| compound | case | functional | remark | result |
|---|---|---|---|---|
| substitutional zinc (Zn_Hf) near the interface in an amorphous HfO$_{2}$-on-InGaZn$_{4}$O$_{7}$ stack, both layers amorphous | d = 1.9 Å from interface 2 into a-HfO$_{2}$, local coordination 8 × O | r²SCAN | one site in one model; one charge is only metastable; involves a charge at which the stack's own anions bond to each other; not converged with the cell's size; a charge may be bound only by the small cell; the same calculation in HSE06 missed its lab check | 0/-1 CTL referenced to the VBM of amorphous InGaZn$_{4}$O$_{7}$ 1.45 eV |
| oxygen interstitial close to the amorphous Al$_{2}$O$_{3}$/amorphous InGaZn$_{4}$O$_{7}$ interface | 4.3 Å into the amorphous InGaZn4O7 from interface 1, bonded to 1 Ga + 1 In + 2 Zn at charge 0, bonded to 2 Al + 1 In + 1 Zn at charge -2 | HSE06 | one site in one model; a metastable level; the glass itself may hold the carrier; includes a wider rearrangement of the stack; not converged with the cell's size; its depth differs with its charge; this method missed its lab check | -1/-2 CTL referenced to the VBM of amorphous InGaZn$_{4}$O$_{7}$ 0.79 eV; energy from the -1/-2 transition level up to the amorphous InGaZn$_{4}$O$_{7}$ CBM 1.69 eV; -1/-2 CTL referenced to the VBM of amorphous Al$_{2}$O$_{3}$ 0.58 eV; energy from the -1/-2 transition level up to the amorphous Al$_{2}$O$_{3}$ CBM 4.86 eV |